Relaxed structures from a DFT study of these cases:
- B on Si's site with added H near the interface of Si3N4 on Si(001)
- B on Si's site near the interface of Si3N4 on Si(001)

They can include metastable forms and reference structures, such as a clean host or a free molecule. Learned potentials proposed many of the starting structures, and made any amorphous part.

A periodic cell (BH19N72Si162, charge -2), relaxed in r2SCAN:
254
Lattice="11.5491 0 0 0 11.5491 0 0.5542 0.4135 28.1478" pbc="T T T"
H 7.2 2.563 -0.003
N 6.86 3.531 0.044
N 11.396 5.024 0.088
Si 6.566 8.948 0.064
N 6.553 10.636 0.121
H 0.133 5.969 0.315
N 4.043 3.931 0.473
N 4.159 0.216 0.572
Si 9.713 0.451 0.814
Si 9.923 4.551 0.992
Si 9.721 8.462 0.982
Si 2.482 3.463 1.16
Si 5.644 3.8 1.241
Si 2.549 11.518 1.247
Si 2.815 7.729 1.341
Si 5.646 11.414 1.423
Si 5.212 7.83 1.562
Si 9.964 2.361 2.237
Si 2.127 5.669 2.363
Si 9.769 6.384 2.387
Si 5.884 5.812 2.542
Si 9.634 10.197 2.495
Si 5.989 1.91 2.606
Si 2.162 9.641 2.591
Si 2.264 1.803 2.715
Si 5.721 9.678 2.943
Si 0.184 6.055 3.721
Si 0.199 2.14 3.808
Si 8.037 2.147 3.756
Si 7.88 6.056 3.802
Si 0.101 9.884 3.793
Si 3.957 5.781 3.92
Si 7.829 9.847 3.972
Si 4.133 1.916 4.084
Si 3.842 9.735 4.235
Si 0.18 4.103 5.128
Si 7.936 4.074 5.134
Si 0.164 0.223 5.227
Si 0.166 7.922 5.169
Si 7.915 0.252 5.271
Si 4.033 3.923 5.319
Si 7.874 7.896 5.28
Si 3.928 7.715 5.361
Si 3.98 0.108 5.535
Si 9.829 4.042 6.542
Si 2.054 4.016 6.592
Si 6.016 4.032 6.564
Si 5.93 7.848 6.612
Si 9.828 7.893 6.611
Si 9.83 0.141 6.664
Si 6.008 0.179 6.697
Si 2.001 7.885 6.67
Si 1.99 0.165 6.75
Si 9.857 2.136 7.947
Si 9.834 5.945 7.942
Si 1.986 2.139 8.02
Si 5.974 2.149 7.983
Si 2.028 5.932 7.965
Si 5.966 5.934 7.964
Si 5.967 9.757 7.999
Si 1.85 9.765 8.115
Si 10.011 9.76 8.088
Si 7.919 2.146 9.304
Si 3.993 2.153 9.282
Si 3.997 5.965 9.279
Si 7.895 5.954 9.308
Si 7.937 9.741 9.322
B 11.706 9.703 9.274
Si 3.955 9.779 9.29
Si 11.679 1.971 9.447
Si 11.708 5.98 9.376
Si 4.023 0.189 10.588
Si 7.883 0.183 10.595
Si 11.722 8.061 10.583
Si 11.714 4.023 10.686
Si 3.99 4.072 10.669
Si 7.887 4.064 10.704
Si 7.879 7.83 10.736
Si 4.008 7.856 10.693
Si 11.715 11.24 10.672
H 0.239 9.955 11.807
Si 2.107 0.21 11.918
Si 5.95 0.217 11.908
Si 9.79 11.659 11.931
Si 5.913 4.085 12.025
Si 9.843 7.825 12.039
Si 2.072 7.867 12.047
Si 2.088 4.09 12.069
Si 9.817 4.076 12.066
Si 5.917 7.838 12.081
Si 9.819 2.054 13.222
Si 2.145 2.108 13.309
Si 5.888 2.123 13.296
Si 9.785 9.764 13.331
Si 2.056 9.869 13.282
Si 5.969 9.871 13.278
Si 5.882 5.92 13.537
Si 9.818 5.949 13.534
Si 2.125 5.963 13.54
Si 7.871 2.014 14.502
Si 11.733 2.022 14.568
Si 4.024 10.014 14.551
Si 7.863 9.729 14.666
Si 11.703 9.785 14.681
Si 4.019 2.186 14.763
Si 7.825 5.856 14.882
Si 11.764 5.936 14.953
Si 4.012 5.94 15.073
Si 7.85 11.716 15.906
Si 7.879 3.745 16.049
Si 4.125 8.223 15.962
Si 11.649 11.721 16.002
Si 4.015 0.276 16.106
Si 11.722 3.797 16.071
Si 7.763 7.862 16.138
Si 11.839 7.989 16.224
Si 3.997 3.807 16.536
H 9.602 9.786 17.151
Si 9.687 0.68 17.265
Si 9.805 3.156 17.262
Si 9.739 8.294 17.293
Si 2.358 8.678 17.382
Si 6.028 11.705 17.368
Si 1.996 11.788 17.383
Si 5.906 8.529 17.457
Si 6.177 3.227 17.618
Si 1.814 3.314 17.71
N 6.073 10.137 18.173
N 2.117 10.248 18.257
N 6.281 1.555 18.446
N 1.633 1.643 18.475
N 2.778 7.441 18.554
H 6.388 6.677 18.808
N 5.666 7.391 18.759
N 9.816 3.998 18.865
N 6.66 4.338 18.936
N 1.347 4.527 18.935
H 11.587 7.188 18.906
H 6.821 10.102 18.876
N 4.029 5.108 19.44
Si 4.187 6.841 19.407
N 11.137 9.889 19.442
Si 9.934 11.156 19.382
Si 1.361 7.339 19.538
Si 9.828 8.709 19.6
Si 8.238 4.067 19.657
Si 11.341 4.248 19.747
Si 1.252 10.15 19.782
Si 0.79 1.368 20.034
N 8.756 10.075 20.116
N 10.677 0.865 20.222
Si 6.423 1.688 20.198
Si 5.384 4.306 20.177
Si 2.479 4.897 20.256
H 10.057 1.653 20.375
N 7.834 2.619 20.604
N 1.637 8.737 20.556
N 5.117 2.711 20.696
N 0.512 2.924 20.65
N 1.751 6.335 20.817
N 1.599 11.537 20.804
H 4.01 10.246 20.87
N 9.307 7.76 20.986
H 6.151 8.689 21.006
N 8.403 5.046 21.079
N 4.162 7.175 21.191
N 10.961 5.065 21.265
N 6.002 0.565 21.497
Si 2.583 7.725 21.53
H 6.524 5.798 21.602
Si 8.364 9.218 21.591
N 5.791 5.103 21.663
Si 9.604 6.148 21.677
N 6.635 9.221 21.73
N 3.096 4.376 21.811
N 3.999 10.397 21.881
Si 11.258 3.484 22.036
Si 8.309 3.585 21.983
Si 4.898 1.798 22.148
Si 4.293 5.703 22.209
Si 2.66 11.474 22.222
Si 5.713 10.575 22.284
N 3.183 1.576 22.359
N 9.793 2.773 22.375
H 11.6 8.748 22.474
Si 2.514 3.107 22.831
H 11.032 11.565 22.8
N 11.315 7.967 23.054
N 2.417 8.077 23.119
N 0.829 3.039 23.213
N 8.973 9.536 23.228
N 9.294 6.411 23.416
N 8 3.803 23.698
N 5.45 2.03 23.812
Si 9.823 8.081 23.83
N 2.107 10.838 23.804
N 10.9 11.518 23.81
N 8.231 0.939 23.854
Si 9.114 2.41 23.895
N 4.226 5.941 23.917
Si 1.112 7.429 23.938
N 6.061 10.819 23.997
N 1.364 5.786 24.098
H 4.446 7.921 24.232
Si 9.236 11.075 24.179
Si 2.677 9.247 24.317
Si 6.596 0.878 24.442
N 3.089 3.524 24.372
H 0.604 5.273 24.536
Si 8.396 5.318 24.477
Si 2.833 5.198 24.749
N 4.312 8.819 24.687
Si 11.993 2.742 24.837
Si 0.808 11.537 24.775
N 7.047 6.292 24.885
Si 5.5 5.633 25.022
N 10.286 2.508 25.064
Si 4.473 2.788 25.068
N 1.413 8.435 25.33
Si 5.57 9.764 25.285
N 1.303 1.484 25.531
N 10.102 8.394 25.554
N 5.244 4.131 25.793
N 11.951 4.079 25.904
N 8.812 10.83 25.853
N 9.113 4.87 26.011
N 11.894 10.714 26.148
N 6.583 1.004 26.185
N 3.932 1.723 26.311
Si 10.309 3.712 26.252
N 6.988 8.833 26.275
Si 11.669 9.036 26.268
Si 6.775 7.072 26.445
Si 8.821 9.219 26.359
N 2.82 5.331 26.488
N 4.752 10.576 26.512
N 5.199 6.511 26.57
Si 2.313 1.712 26.944
Si 5.044 0.627 27.004
H 4.061 10.025 27.005
Si 8.007 11.933 27.035
Si 4.449 5.054 27.08
Si 1.421 4.569 27.166
H 10.265 3.237 27.63
Si 8.589 5.075 27.689
N 7.802 6.578 27.682
Si 12 11.076 27.832
N 9.045 1.32 27.897
N 2.066 3.176 27.937
N 11.604 9.245 28.029
N 2.044 11.878 27.994
H 8.384 7.307 28.084
H 2.994 8.327 28.055
N 8.846 8.999 28.067

A periodic cell (BH19N72Si162), relaxed in HSE06:
254
Lattice="11.5491 0 0 0 11.5491 0 0.5542 0.4135 28.1478" pbc="T T T"
H 7.205 2.574 0
Si 6.558 8.948 0.033
N 6.87 3.542 0.054
N 11.414 5.011 0.111
N 6.548 10.636 0.12
H 0.098 5.984 0.264
N 4.048 3.954 0.474
N 4.156 0.224 0.573
Si 9.708 0.456 0.803
Si 9.926 4.555 0.983
Si 9.716 8.477 0.964
Si 2.494 3.47 1.149
Si 5.645 3.814 1.232
Si 2.549 11.526 1.238
Si 2.823 7.734 1.353
Si 5.642 11.414 1.413
Si 5.215 7.842 1.56
Si 9.96 2.369 2.22
Si 2.131 5.671 2.355
Si 9.773 6.396 2.374
Si 5.888 5.827 2.537
Si 9.634 10.209 2.486
Si 5.987 1.918 2.586
Si 2.169 9.651 2.589
Si 2.27 1.813 2.707
Si 5.719 9.685 2.939
Si 8.035 2.163 3.734
Si 0.187 6.069 3.702
Si 0.2 2.159 3.784
Si 7.886 6.075 3.793
Si 0.102 9.896 3.775
Si 3.96 5.798 3.91
Si 7.83 9.858 3.961
Si 4.141 1.933 4.069
Si 3.843 9.749 4.231
Si 0.18 4.122 5.105
Si 7.928 4.089 5.116
Si 0.17 7.937 5.148
Si 0.164 0.243 5.195
Si 7.9 0.272 5.242
Si 4.048 3.939 5.302
Si 7.875 7.913 5.274
Si 3.931 7.729 5.354
Si 3.998 0.127 5.516
Si 9.826 4.075 6.512
Si 9.821 0.184 6.615
Si 2.062 4.047 6.556
Si 6.02 4.037 6.562
Si 5.932 7.853 6.606
Si 9.84 7.923 6.596
Si 1.998 0.205 6.703
Si 6.013 0.186 6.694
Si 1.993 7.909 6.656
Si 9.812 2.169 7.908
Si 2.065 5.953 7.944
Si 9.799 5.971 7.923
Si 2.034 2.171 7.977
Si 5.977 2.151 7.982
Si 5.968 5.939 7.957
Si 5.97 9.758 7.989
Si 9.967 9.823 8.04
Si 1.898 9.816 8.07
B 11.711 10.015 9.155
Si 7.912 2.15 9.313
Si 11.683 2.134 9.339
Si 4.002 2.153 9.289
Si 7.885 5.949 9.313
Si 11.71 5.885 9.298
Si 4.008 5.957 9.285
Si 3.964 9.785 9.289
Si 7.933 9.752 9.324
H 11.665 9.028 10.084
Si 11.709 11.609 10.466
Si 4.013 0.181 10.591
Si 7.889 0.181 10.599
Si 11.714 4.036 10.749
Si 3.998 4.067 10.675
Si 7.879 4.063 10.712
Si 7.867 7.828 10.725
Si 4.017 7.854 10.684
Si 11.728 7.605 10.88
Si 2.059 0.175 11.889
Si 5.946 0.22 11.913
Si 9.835 11.644 11.902
Si 5.913 4.08 12.04
Si 2.113 4.06 12.094
Si 9.792 4.054 12.092
Si 5.917 7.83 12.094
Si 9.752 7.759 12.147
Si 2.162 7.809 12.157
Si 9.822 2.022 13.235
Si 2.129 2.063 13.319
Si 5.883 2.117 13.306
Si 9.8 9.765 13.343
Si 2.062 9.861 13.317
Si 5.975 9.871 13.271
Si 2.144 5.896 13.617
Si 5.881 5.908 13.554
Si 9.794 5.883 13.614
Si 7.865 2.001 14.506
Si 11.727 2.012 14.583
Si 4.041 10.015 14.56
Si 7.863 9.734 14.67
Si 11.705 9.77 14.709
Si 4.013 2.17 14.768
Si 7.801 5.83 14.93
Si 11.762 5.913 14.996
Si 4.032 5.908 15.119
Si 7.852 11.715 15.918
Si 4.113 8.213 15.964
Si 11.644 11.719 16.014
Si 4.013 0.269 16.121
Si 7.87 3.715 16.069
Si 11.72 3.774 16.094
Si 7.774 7.863 16.142
Si 11.838 7.974 16.245
Si 3.994 3.78 16.559
H 9.618 9.8 17.121
Si 9.688 0.669 17.277
Si 9.8 3.139 17.281
Si 9.743 8.31 17.306
Si 2.356 8.677 17.393
Si 6.031 11.694 17.384
Si 1.991 11.781 17.395
Si 5.902 8.525 17.454
Si 6.175 3.196 17.641
Si 1.811 3.298 17.731
N 6.081 10.124 18.165
N 2.11 10.241 18.252
N 6.281 1.54 18.456
N 1.631 1.633 18.474
N 2.768 7.429 18.542
N 5.645 7.37 18.726
H 6.371 6.664 18.792
N 9.811 3.984 18.866
N 6.654 4.321 18.934
N 1.342 4.514 18.937
H 11.587 7.189 18.886
H 6.812 10.085 18.883
N 4.021 5.093 19.427
Si 4.174 6.826 19.404
N 11.142 9.88 19.433
Si 9.942 11.145 19.393
Si 1.358 7.33 19.535
Si 9.832 8.71 19.615
Si 8.232 4.059 19.665
Si 11.336 4.237 19.754
Si 1.254 10.145 19.787
Si 0.794 1.36 20.043
N 8.766 10.071 20.119
N 10.685 0.862 20.212
Si 6.421 1.69 20.216
Si 5.375 4.296 20.181
Si 2.476 4.89 20.258
H 10.066 1.638 20.413
N 1.641 8.726 20.544
N 7.83 2.621 20.612
N 5.11 2.703 20.699
N 0.513 2.917 20.654
N 1.747 6.327 20.811
N 1.606 11.531 20.8
H 4.01 10.247 20.884
N 9.308 7.76 20.987
H 6.141 8.67 21.047
N 8.402 5.046 21.077
N 4.157 7.165 21.177
N 10.955 5.057 21.262
N 6.002 0.569 21.507
Si 2.581 7.716 21.527
H 6.531 5.782 21.593
Si 8.365 9.218 21.599
N 5.787 5.101 21.652
Si 9.604 6.147 21.682
N 6.639 9.234 21.732
N 3.1 4.373 21.806
N 4.003 10.404 21.891
Si 11.256 3.481 22.04
Si 8.313 3.588 21.988
Si 4.894 1.795 22.158
Si 4.291 5.697 22.203
Si 2.663 11.477 22.228
Si 5.714 10.58 22.294
N 3.179 1.577 22.359
N 9.792 2.766 22.372
H 11.603 8.74 22.48
Si 2.513 3.109 22.831
H 11.026 11.575 22.809
N 11.314 7.954 23.048
N 2.416 8.079 23.113
N 0.83 3.049 23.214
N 8.982 9.542 23.227
N 9.288 6.418 23.414
N 8.011 3.808 23.698
N 5.447 2.029 23.816
Si 9.825 8.084 23.825
N 2.097 10.845 23.799
N 10.894 11.533 23.817
N 8.231 0.945 23.865
Si 9.119 2.413 23.899
N 4.229 5.941 23.909
Si 1.113 7.427 23.938
N 6.065 10.821 24.004
N 1.373 5.788 24.105
H 4.43 7.929 24.25
Si 9.235 11.081 24.183
Si 2.668 9.256 24.309
Si 6.595 0.88 24.447
N 3.088 3.523 24.373
H 0.617 5.274 24.546
Si 8.398 5.323 24.478
Si 2.841 5.197 24.748
N 4.3 8.834 24.69
Si 11.999 2.753 24.839
Si 0.805 11.548 24.773
N 7.048 6.29 24.89
Si 5.497 5.636 25.018
N 10.292 2.526 25.063
Si 4.471 2.788 25.07
N 1.405 8.446 25.318
Si 5.564 9.771 25.288
N 1.303 1.491 25.533
N 10.1 8.404 25.548
N 5.236 4.137 25.79
N 11.955 4.087 25.909
N 8.808 10.834 25.855
N 9.118 4.886 26.013
N 11.895 10.723 26.145
N 6.58 1.005 26.188
N 3.932 1.723 26.314
Si 10.313 3.726 26.252
N 6.985 8.836 26.282
Si 11.662 9.049 26.254
Si 6.773 7.07 26.443
Si 8.821 9.224 26.353
N 2.822 5.334 26.489
N 4.759 10.573 26.527
N 5.197 6.515 26.562
Si 2.316 1.717 26.943
Si 5.045 0.627 27.003
H 4.039 10.036 26.986
Si 8.002 11.934 27.034
Si 4.448 5.06 27.072
Si 1.427 4.57 27.166
H 10.254 3.245 27.633
Si 8.588 5.087 27.683
N 7.791 6.585 27.693
Si 11.997 11.082 27.824
N 9.033 1.321 27.904
N 2.078 3.182 27.942
N 11.597 9.26 28.02
N 2.035 11.888 28
H 8.384 7.318 28.07
H 2.993 8.331 28.072
N 8.84 9.001 28.061

A periodic cell (BH19N72Si162, charge -1, net moment 1 μB), relaxed in HSE06:
254
Lattice="11.5491 0 0 0 11.5491 0 0.5542 0.4135 28.1478" pbc="T T T"
N 6.865 3.549 0.044
Si 6.557 8.952 0.038
N 11.41 5.017 0.104
N 6.545 10.639 0.118
H 0.111 5.981 0.28
N 4.046 3.961 0.471
N 4.155 0.227 0.572
Si 9.705 0.459 0.807
Si 9.925 4.56 0.985
Si 9.715 8.479 0.968
Si 2.492 3.479 1.15
Si 5.644 3.822 1.229
Si 2.547 11.532 1.242
Si 2.822 7.742 1.356
Si 5.642 11.421 1.414
Si 5.214 7.846 1.563
Si 9.961 2.377 2.221
Si 2.131 5.68 2.36
Si 9.773 6.4 2.377
Si 5.888 5.831 2.54
Si 9.634 10.213 2.488
Si 5.987 1.932 2.58
Si 2.169 9.659 2.594
Si 2.27 1.823 2.707
Si 5.72 9.691 2.939
Si 8.029 2.178 3.73
Si 0.187 6.078 3.709
Si 0.2 2.17 3.786
Si 7.885 6.084 3.798
Si 0.102 9.905 3.781
Si 3.961 5.807 3.915
Si 7.828 9.867 3.963
Si 4.146 1.948 4.064
Si 3.845 9.758 4.234
Si 0.181 4.131 5.114
Si 7.931 4.098 5.124
Si 0.163 0.256 5.197
Si 7.893 0.289 5.232
Si 0.169 7.945 5.157
Si 4.046 3.948 5.31
Si 7.878 7.922 5.28
Si 3.929 7.738 5.36
Si 4.003 0.144 5.505
Si 9.827 4.089 6.525
Si 9.806 0.199 6.602
Si 6.021 4.045 6.569
Si 2.062 4.059 6.569
Si 5.932 7.861 6.61
Si 9.84 7.94 6.606
Si 2.01 0.22 6.691
Si 6.012 0.192 6.693
Si 1.994 7.925 6.666
Si 9.816 2.173 7.911
Si 9.814 5.987 7.936
Si 2.027 2.175 7.98
Si 5.976 2.156 7.986
Si 5.969 5.947 7.966
Si 2.055 5.967 7.956
Si 5.967 9.765 7.997
Si 9.978 9.859 8.023
Si 1.881 9.85 8.056
B 11.701 10.021 9.127
Si 3.999 2.155 9.292
Si 7.914 2.152 9.315
Si 11.714 5.88 9.331
Si 4.006 5.963 9.291
Si 7.892 5.956 9.318
Si 3.949 9.786 9.283
Si 7.944 9.754 9.314
Si 11.681 2.117 9.354
H 11.664 9.008 9.914
Si 11.707 11.585 10.435
Si 4.009 0.178 10.591
Si 7.894 0.178 10.6
Si 11.712 4.026 10.738
Si 3.995 4.068 10.68
Si 7.882 4.066 10.715
Si 7.881 7.835 10.733
Si 4.011 7.859 10.693
Si 11.742 7.523 10.963
Si 5.947 0.215 11.911
Si 9.847 11.636 11.894
Si 2.047 11.714 11.879
Si 5.914 4.08 12.042
Si 2.104 4.065 12.092
Si 9.799 4.058 12.092
Si 5.922 7.825 12.094
Si 9.766 7.74 12.155
Si 2.159 7.788 12.17
Si 9.822 2.017 13.226
Si 2.129 2.059 13.309
Si 5.883 2.113 13.306
Si 9.799 9.755 13.334
Si 2.07 9.851 13.311
Si 5.978 9.865 13.273
Si 2.156 5.896 13.62
Si 5.881 5.904 13.563
Si 9.784 5.883 13.619
Si 7.868 1.992 14.505
Si 11.728 2.01 14.578
Si 4.042 10.008 14.564
Si 7.869 9.725 14.67
Si 11.709 9.765 14.701
Si 4.012 2.163 14.766
Si 7.799 5.813 14.943
Si 11.763 5.911 14.985
Si 4.033 5.888 15.133
Si 7.851 11.705 15.919
Si 4.119 8.2 15.964
Si 11.647 11.712 16.007
Si 4.016 0.264 16.122
Si 7.863 3.703 16.074
Si 11.72 3.774 16.09
Si 7.773 7.853 16.144
Si 11.842 7.968 16.24
Si 4.003 3.77 16.563
H 9.617 9.796 17.133
Si 9.691 0.664 17.272
Si 9.8 3.133 17.277
Si 9.745 8.304 17.3
Si 2.358 8.672 17.389
Si 6.032 11.684 17.387
Si 1.992 11.776 17.392
Si 5.905 8.517 17.455
Si 6.172 3.177 17.642
Si 1.813 3.293 17.726
N 6.078 10.115 18.174
N 2.112 10.237 18.255
N 6.284 1.524 18.468
N 1.629 1.627 18.477
N 2.772 7.428 18.547
N 5.653 7.366 18.736
H 6.365 6.643 18.776
N 9.811 3.977 18.869
N 6.654 4.31 18.936
N 1.343 4.509 18.939
H 11.588 7.187 18.889
H 6.817 10.077 18.883
N 4.023 5.091 19.432
Si 4.178 6.825 19.404
N 11.142 9.876 19.438
Si 9.942 11.142 19.387
Si 1.36 7.329 19.534
Si 9.832 8.704 19.61
Si 8.232 4.052 19.664
Si 11.336 4.231 19.751
Si 1.254 10.141 19.785
Si 0.792 1.355 20.039
N 8.766 10.067 20.117
N 10.683 0.855 20.217
Si 6.422 1.683 20.218
Si 5.376 4.291 20.179
Si 2.476 4.888 20.256
H 10.064 1.635 20.403
N 1.64 8.725 20.548
N 7.829 2.617 20.617
N 5.111 2.699 20.702
N 0.51 2.912 20.654
N 1.747 6.325 20.813
N 1.605 11.527 20.802
H 4.009 10.239 20.887
N 9.309 7.758 20.988
H 6.147 8.678 21.037
N 8.401 5.043 21.076
N 4.157 7.163 21.18
N 10.955 5.054 21.262
N 6.002 0.566 21.514
Si 2.58 7.713 21.528
H 6.528 5.78 21.59
Si 8.367 9.217 21.595
N 5.787 5.096 21.653
Si 9.602 6.144 21.679
N 6.64 9.232 21.733
N 3.098 4.37 21.806
N 4.002 10.402 21.893
Si 11.255 3.479 22.037
Si 8.312 3.587 21.988
Si 4.893 1.793 22.159
Si 4.291 5.694 22.201
Si 2.661 11.474 22.226
Si 5.714 10.578 22.296
N 3.178 1.575 22.362
N 9.791 2.768 22.375
H 11.603 8.734 22.471
Si 2.511 3.107 22.831
H 11.025 11.578 22.808
N 11.314 7.956 23.05
N 2.415 8.078 23.114
N 0.829 3.048 23.214
N 8.981 9.543 23.225
N 9.287 6.418 23.413
N 8.009 3.808 23.699
N 5.446 2.03 23.818
Si 9.823 8.085 23.823
N 2.096 10.845 23.799
N 10.894 11.534 23.817
N 8.23 0.946 23.866
Si 9.117 2.414 23.9
N 4.228 5.94 23.907
Si 1.113 7.429 23.939
N 6.065 10.82 24.005
N 1.371 5.789 24.103
H 4.43 7.93 24.247
Si 9.234 11.081 24.182
Si 2.667 9.256 24.309
Si 6.594 0.879 24.447
N 3.087 3.523 24.372
H 0.616 5.275 24.544
Si 8.398 5.324 24.477
Si 2.84 5.197 24.746
N 4.3 8.834 24.69
Si 11.998 2.753 24.839
Si 0.804 11.549 24.773
N 7.047 6.29 24.889
Si 5.496 5.637 25.016
N 10.291 2.526 25.065
Si 4.47 2.789 25.07
N 1.403 8.446 25.32
Si 5.563 9.771 25.289
N 1.302 1.492 25.533
N 10.099 8.406 25.547
N 5.233 4.138 25.789
N 11.954 4.088 25.907
N 8.806 10.836 25.854
N 9.119 4.888 26.01
N 11.895 10.725 26.146
N 6.579 1.006 26.188
N 3.931 1.724 26.313
Si 10.312 3.728 26.252
N 6.983 8.838 26.279
Si 11.661 9.051 26.256
Si 6.772 7.073 26.441
Si 8.819 9.226 26.353
N 2.82 5.338 26.486
N 4.756 10.575 26.525
N 5.196 6.517 26.558
Si 2.315 1.719 26.944
Si 5.044 0.628 27.005
H 4.044 10.035 26.994
Si 8.001 11.936 27.035
Si 4.445 5.064 27.071
Si 1.426 4.573 27.165
H 10.254 3.247 27.633
Si 8.59 5.091 27.682
N 7.794 6.589 27.686
Si 11.994 11.086 27.826
N 9.034 1.323 27.902
N 2.078 3.186 27.938
N 11.595 9.262 28.019
N 2.035 11.892 28
H 7.753 2.994 28.142
H 8.381 7.323 28.071
H 2.999 8.339 28.072
N 8.839 9.004 28.06
